Simulation summary

Q: What does r2SCAN meta-GGA give for NbPt7 [P-1]?
A: The cell volume per atom is 15.5 Å^3/atom.

Q: What does DFT (PBEsol) give for Fe2Si3Ge5As3P5 [P1]?
A: The cell volume per atom is 17.3 Å^3/atom.

Task: estimate the DFT (PBEsol) result for Fe4Pt4Pd2MnNi5 [P2/m].
Answer: ΔHf -0.10 eV per atom

Q: What does DFT (PBEsol) give for the (001) facet of marrite (AgPbAsS3) (10.8 Å thick film)?
A: The electron affinity is 3.91 eV.

Q: What does AM05 give for Zr4Cu6AlGa [Fmm2]?
A: The density of states N(E) averaged over approximately EF ± 0.4 eV is 0.641 states/eV per atom.

Q: What does MS-PBEl give for the (110) surface of WPt3Cu2 [P4/mmm] (5.9 Å film)?
A: The density of states N(E) averaged over approximately EF ± 0.2 eV is 0.729 states/eV per atom.

Task: estimate the HSE06 hybrid DFT result for a neutral S-on-Se antisite (next to 2 Nb and 1 Pd) in PdNb2S2Se4 [C2/m] (27-atom cell).
Answer: density of states N(E) averaged over approximately EF ± 0.4 eV 0.126 states/eV per atom

Task: estimate the SevenNet-l3i5+D3(BJ) (machine-learned potential) result for Cd3Hg2STe4 [P1] (remark: without LO-TO splitting).
Answer: top zone-centre optical mode 242 1/cm

In experiments on undoped YVO4 (I41/amd), the optical gap is 4.0 eV (approximate absorption edge).
Task: estimate the HSE06 hybrid DFT result for the Lu_Y defect in scheelite-type yttrium orthovanadate (1-in-8 replacement).
Answer: calculated widest gap in the density of states around EF 4.335 eV and calculated HOMO-LUMO energy gap ΔEHL 4.335 eV

Q: What does r2SCAN+rVV10 give for Sc2NiAg [P4/mmm]?
A: The density of states N(E) averaged over approximately EF ± 0.2 eV is 0.680 states/eV per atom and the mean Fermi speed is 5.252 10⁵ m/s.

Q: What does DFT-LDA give for S substituting for P in YFe2GeP [I4mm] (1 in 5)?
A: The density of states N(E) averaged over approximately EF ± 0.4 eV is 0.642 states/eV per atom.

Q: What does N12 give for Fe4CoSi [P4/mmm]?
A: The calculated energy gap is 0.00 eV.

Q: What does r2SCAN+rVV10 give for the (110) Fe5CoNi4 surface [P4/m] (7.9 Å thick film)?
A: The net spin moment is 2.00 μB/atom.

Task: estimate the DFT (PBEsol) result for the Mn_Fe defect in CrFePt6 [P4/mmm] (1-in-4 replacement).
Answer: density of states N(E) averaged over approximately EF ± 0.4 eV 1.141 states/eV per atom, spin polarization near the Fermi level 17.96 %, cell spin magnetic moment 28.07 μB and maximum atom-resolved spin moment 3.747 μB

Q: What does DFT (PBEsol) give for the Vac_Cl^{×} defect in a sheet of TeAsCl (36-atom supercell) (remark: doubtful)?
A: The electron affinity is 5.41 eV.

Task: estimate the HSE06 hybrid DFT result for a (001)-oriented slab of WNiSi (with a thickness of about 10 Å, orientation given in the ordered crystal's own axes).
Answer: work function 4.59 eV